amorphous InGaZnO4, O atom (bonded to 1 Ga and 2 Zn; 3.96 Å from the defect) at an O vacancy holding one H (charge +1; as H on metal; the missing O was bonded to 2 In and 2 Zn; nearest metals In at 2.0 Å, Zn at 2.2 Å, Zn at 2.2 Å, In at 2.6 Å and Zn at 3.2 Å)
functional: HSE06 on r2SCAN geometries
remark: such values missed their lab check; a learned potential made the glass
quadrupole coupling C_Q of ¹⁷O: 3.26 MHz

amorphous In-Zn oxide (In:Zn = 1:3), O atom (bonded to 1 In and 3 Zn; 2.75 Å from the defect) at an O vacancy holding two H (charge 0; as two H on metals; the missing O was bonded to 1 In and 3 Zn; nearest metals Zn at 1.9 Å, Zn at 2.1 Å, Zn at 2.2 Å, In at 2.3 Å and Zn at 3.0 Å)
functional: LAK on r2SCAN geometries
remark: such values missed their lab check; a learned potential made the glass
quadrupole coupling C_Q of ¹⁷O: 2.70 MHz

amorphous phase of In-Ga-Zn-O with 2:1:2 cation stoichiometry, O atom (of a hydroxyl; neighbours Ga at 2.00 Å (which has 5 O), In at 2.22 Å (6 O), In at 2.26 Å (5 O); H at 0.983 Å; 0.98 Å from the defect) at interstitial H (charge -1; as a hydroxyl; nearest metals Ga at 2.3 Å, In at 2.4 Å, Zn at 2.7 Å, In at 2.7 Å and Zn at 2.8 Å)
functional: HSE06 on r2SCAN geometries
remark: such values missed their lab check; a learned potential made the glass; it may ionize in a larger cell; metals trap two of the electrons, and in HSE06 such forms are almost never as stable as charge +1
quadrupole coupling C_Q of ¹⁷O: -4.99 MHz
field-gradient asymmetry η: 0.22

amorphous phase of In-Ga-Zn-O with 2:1:1 cation stoichiometry, O atom (bonded to 1 In, 1 Ga and 1 Zn; 2.67 Å from the defect) at interstitial H (charge -1; as a hydroxyl; nearest metals Ga at 2.4 Å, In at 2.7 Å, In at 2.9 Å, Zn at 2.9 Å and In at 3.1 Å)
functional: LAK on r2SCAN geometries
remark: such values missed their lab check; a learned potential made the glass; the structure isn't a minimum in HSE06; it may ionize in a larger cell; metals trap two of the electrons, and in HSE06 such forms are almost never as stable as charge +1; includes a lasting rearrangement of the glass
quadrupole coupling C_Q of ¹⁷O: 5.28 MHz

amorphous phase of In-Ga-Zn-O with 1:1:2 cation stoichiometry, O atom (bonded to 1 In and 3 Zn; 3.13 Å from the defect) at an O vacancy holding one H (charge +1; as H on metal; the missing O was bonded to 1 In, 1 Ga and 2 Zn; nearest metals Zn at 1.9 Å, Zn at 1.9 Å, In at 2.3 Å, Ga at 2.9 Å and Ga at 3.6 Å)
functional: LAK on r2SCAN geometries
remark: such values missed their lab check; a learned potential made the glass
quadrupole coupling C_Q of ¹⁷O: 2.07 MHz

amorphous form of Ga$_2$O$_3$, O atom (bonded to 4 Ga; 3.82 Å from the defect) at interstitial H (charge -1; as a hydroxyl; nearest metals Ga at 2.3 Å, Ga at 2.5 Å, Ga at 2.6 Å, Ga at 2.9 Å and Ga at 3.2 Å)
functional: LAK on r2SCAN geometries
remark: such values missed their lab check; a learned potential made the glass; metals trap two of the electrons, and in HSE06 such forms are almost never as stable as charge +1; includes a lasting rearrangement of the glass
quadrupole coupling C_Q of ¹⁷O: 2.59 MHz

amorphous phase of In-Ga-Zn-O with 1:3:2 cation stoichiometry, O atom (bonded to 2 Ga and 1 Zn; 3.14 Å from the defect) at an O vacancy holding two H (charge 0; as two H on metals; the missing O was bonded to 2 In and 1 Ga; nearest metals In at 1.8 Å, Ga at 1.8 Å, In at 2.3 Å, Ga at 3.1 Å and Ga at 3.2 Å)
functional: HSE06 on r2SCAN geometries
remark: such values missed their lab check; a learned potential made the glass
quadrupole coupling C_Q of ¹⁷O: 4.95 MHz

amorphous In-Ga-Zn oxide (In:Ga:Zn = 4:1:1), O atom (bonded to 4 In; 3.93 Å from the defect) at interstitial H (charge -1; as H on metal; nearest metals In at 1.9 Å, In at 2.1 Å, In at 2.9 Å, In at 3.0 Å and Zn at 3.4 Å)
functional: HSE06 on r2SCAN geometries
remark: such values missed their lab check; a learned potential made the glass; usually not the lowest form at this charge
quadrupole coupling C_Q of ¹⁷O: -2.89 MHz

amorphous phase of In-Ga-Zn-O with 5:1:3 cation stoichiometry, O atom (bonded to 2 In and 2 Zn; 3.35 Å from the defect) at an O vacancy holding one H (charge +1; as H on metal; the missing O was bonded to 2 In and 1 Zn; nearest metals In at 2.1 Å, In at 2.1 Å, Zn at 2.2 Å, In at 3.2 Å and Zn at 3.2 Å)
functional: LAK on r2SCAN geometries
remark: such values missed their lab check; a learned potential made the glass
quadrupole coupling C_Q of ¹⁷O: 2.13 MHz

a-InGaO (In:Ga = 1:1), O atom (bonded to 1 In and 2 Ga; 3.62 Å from the defect) at interstitial H (charge -1; as a hydroxyl; nearest metals In at 2.6 Å, In at 2.7 Å, Ga at 2.8 Å, In at 2.8 Å and In at 3.0 Å)
functional: HSE06 on r2SCAN geometries
remark: such values missed their lab check; a learned potential made the glass; the structure isn't a minimum in HSE06; metals trap two of the electrons, and in HSE06 such forms are almost never as stable as charge +1; includes a lasting rearrangement of the glass
quadrupole coupling C_Q of ¹⁷O: 5.51 MHz

a-InZnO (In:Zn = 1:1), O atom (bonded to 3 In and 1 Zn at 2.07 to 2.34 Å), defect-free, quenched sample 4
functional: DFT (r2SCAN)
remark: such values missed their lab check; a learned potential made the glass
quadrupole coupling C_Q of ¹⁷O: 2.47 MHz
field-gradient asymmetry η: 0.30

amorphous In-Ga-Zn oxide (In:Ga:Zn = 3:1:2), O atom (neighbours Zn at 1.97 Å (which has 4 O), Zn at 2.02 Å (4 O), In at 2.08 Å (5 O), Zn at 2.10 Å (5 O); 2.47 Å from the defect) at an O vacancy (charge +2; the missing O was bonded to 2 In and 2 Zn; nearest metals Zn at 2.1 Å, In at 2.4 Å, In at 2.5 Å, Zn at 2.5 Å and In at 3.2 Å)
functional: DFT (r2SCAN)
remark: such values missed their lab check; a learned potential made the glass; the sign means little, as η is near 1
quadrupole coupling C_Q of ¹⁷O: -2.66 MHz
field-gradient asymmetry η: 0.93

amorphous In-Ga-Zn oxide (In:Ga:Zn = 1:1:4), O atom (bonded to 3 In and 1 Zn; 3.59 Å from the defect) at interstitial H (charge +1; as a hydroxyl; nearest metals Zn at 2.4 Å, Zn at 2.4 Å, Zn at 2.5 Å, Zn at 2.7 Å and Zn at 2.8 Å)
functional: LAK on r2SCAN geometries
remark: such values missed their lab check; a learned potential made the glass; the sign means little, as η is near 1
quadrupole coupling C_Q of ¹⁷O: -1.23 MHz

amorphous In-Ga-Zn oxide (In:Ga:Zn = 2:2:1), O atom (bonded to 1 In, 1 Ga and 1 Zn at 1.80 to 2.15 Å), defect-free, quenched sample 7
functional: LAK on r2SCAN geometries
remark: such values missed their lab check; a learned potential made the glass; the sign means little, as η is near 1
quadrupole coupling C_Q of ¹⁷O: 4.45 MHz